When interstitial O near the interface of amorphous Al2O3 on amorphous InGa3Zn2O8 (2.9 Å into the amorphous Al2O3 from interface 2, bonded to 4 Al at charge +2, bonded to 3 Al at charge -2) is calculated with HISS (remark: one site in one model; a metastable level in HSE06; the glass itself may hold the carrier; the same calculation in HSE06 missed its lab check), the +1/0 trap level above the valence band edge of amorphous InGa₃Zn₂O₈ is 0.97 eV. We ran TASK on an O vacancy with added N near the interface of amorphous HfO2 on amorphous InGa3Zn2O8 (0.7 Å into the amorphous InGa3Zn2O8 from interface 1) (remark: one site in one model; the glass itself may hold the carrier; includes a wider rearrangement of the stack; the same calculation in HSE06 missed its lab check) and found that its +2/+1 trap level above the valence band edge of amorphous InGa₃Zn₂O₈ is 1.96 eV and its +1/-1 trap level above the valence band edge of amorphous InGa₃Zn₂O₈ is 1.78 eV.